Simulation summary

NbVSnC (No. 164) was studied in DFT (r2SCAN), where its density of states at the Fermi level equals 0.52 per eV per atom. FeAl (Cmmm) was studied in DFT (r2SCAN), where its density of states at the Fermi level equals 0.32 per eV per atom. Within DFT (r2SCAN), LaRuAl3 (P63/mmc) is found to have a density of states at the Fermi level of 0.22 per eV per atom. Ti4Ga5Al (No. 83) was studied in DFT (r2SCAN), where its density of states at the Fermi level equals 0.52 per eV per atom. CaPt2AlGe (P4/nmm) was studied in DFT (r2SCAN), where its density of states at the Fermi level equals 0.56 per eV per atom. CaPd2Ge (Pnma) was studied in DFT (r2SCAN), where its density of states at the Fermi level equals 0.37 per eV per atom. Ba4RhAu (No. 15) was studied in r2SCAN+rVV10, where its density of states at the Fermi level equals 0.55 per eV per atom. Within DFT (r2SCAN), Sc6MnNi5 (Pmma) is found to have a density of states at the Fermi level of 0.64 per eV per atom. Within DFT (r2SCAN), Ca2Rh4Ga3Sn (P-4m2) is found to have a density of states at the Fermi level of 0.46 per eV per atom. Within DFT (r2SCAN), Pd3Bi (Pmma) is found to have a density of states at the Fermi level of 0.43 per eV per atom. ZrTa2N4 (No. 63) was studied in DFT (r2SCAN), where its density of states at the Fermi level equals 0.43 per eV per atom. Pt3In8Ga (No. 221) was studied in DFT (r2SCAN), where its density of states at the Fermi level equals 0.34 per eV per atom. Within DFT (r2SCAN), La3Rh2Ag2Si4 (No. 71) is found to have a density of states at the Fermi level of 0.59 per eV per atom. Within DFT (r2SCAN), UGeSe (I4/mmm) is found to have a density of states at the Fermi level of 0.87 per eV per atom. Hf3Ti3GaSb2 (P-62m) was studied in DFT (r2SCAN), where its density of states at the Fermi level equals 0.27 per eV per atom. Within DFT (r2SCAN), Zr2MnZn3 (No. 166) is found to have a density of states at the Fermi level of 0.83 per eV per atom.